As3CuO8 (C2/m), Cu-site Hg (Hg_Cu), 1 in 4 by DFT-HSE06 (remark: doubtful: it relaxed to a cell whose proportions differ from the given one's by over 8%) => calculated widest gap in the density of states around EF 0.875 eV, calculated HOMO-LUMO gap 0.000 eV
Ir4MgSb3Sr2 (P-4m2), neutral Mg interstitial (Mg_i), 30-atom cell, from the pure elements by PET-MAD-S 1.6 (machine-learned potential) => E_f 2.71 eV
As2Cd (I4_122) by PBEsol+SOC => calculated HOMO-LUMO gap 0.170 eV
Ni4Si2Zr3(10-10) surface (P-62m), 10.9 Å film by DFT-PBEsol => surface formation energy 2.39 J m-2
AlCa2Ga3Pt4 (P-4m2), neutral vacant Ca site (Va_Ca), 30-atom cell, from the pure elements by DFT-HSE06 (remark: doubtful: it includes the strain energy of another functional's geometry) => E_f 3.22 eV
Ba2O6SrW(010) surface (C2/m), 12.0 Å film by rMS-RPBEl => ionization energy 4.67 eV
KS2Sc(11-20) surface (R-3m), 9.5 Å film by DFT-HSE06 => E_vac − E_CBM 2.28 eV
MgTi2Pt2 (P4/mbm), (100) surface, 11.3 Å film by DFT-PBEsol => N(E) within ~0.2 eV of EF 1.279 states/eV per atom
Mg3Sn2ZnO6 (Pm), Se substituting for O (next to 1 Mg and 3 Sn), 1 in 24 by SOGGA11 (remark: doubtful: it includes the strain energy of another functional's geometry) => substitution energy E_sub 2.82 eV
Ba2CuLiP2 (P-6m2) by SevenNet-l3i5 (machine-learned potential) => volume 24.5 Å3/atom
Hf3N2Sc (P-3m1) by r²SCAN+D3(BJ) => N(E) within ~0.4 eV of EF 0.647 states/eV per atom
Y3RuAl3Sn2 (P-62m) by DFT-HSE06 => N(E) within ~0.2 eV of EF 0.201 states/eV per atom